Calculated properties

- KSbV2O8 in R-3: WC (remark: doubtful) hole effective mass mh* harmonically averaged over directions 5.515 m_e
- Ba2ZrTiO6 in P4/mmm, +3% uniaxial deformation along [001]: PBEsol (remark: doubtful) hole effective mass mh* harmonically averaged over directions 1.193 m_e
- GeC4Si3 in P3m1, at 10 GPa: revPBE hole effective mass mh* harmonically averaged over directions 0.635 m_e
- orthorhombic SiS2, under biaxial strain of +2.4% in the (001) plane: PBE+D3(BJ) hole effective mass mh* harmonically averaged over directions 1.713 m_e, strain energy 1.963 meV atom⁻¹, average in-plane stress (tensile positive) 0.499 GPa
- InGaO3 in Cm, +3% biaxial strain in the (100) plane: PBE (remark: doubtful) hole effective mass mh* harmonically averaged over directions 2.378 m_e
- zinc-blende TiC in F-43m: optB88-vdW (remark: doubtful) hole effective mass mh* harmonically averaged over directions 1.024 m_e
- Y2InGaN4 in R3m: PBEsol hole effective mass mh* harmonically averaged over directions 0.634 m_e
- Hf2ZrSnO8 in Cmmm: PBE hole effective mass mh* harmonically averaged over directions 1.933 m_e